{"formula": "trigonal BaSr2ZrAl2O9", "sg": "P-3m1, trigonal", "xc": "MS-B86bl", "average DOS within approximately ±0.4 eV of the Fermi level [states/eV per atom]": 0.615, "mixing energy relative to Sr3ZrAl2O9 and Ba3ZrAl2O9 in the P-3m1 structure [meV/atom]": 6.887}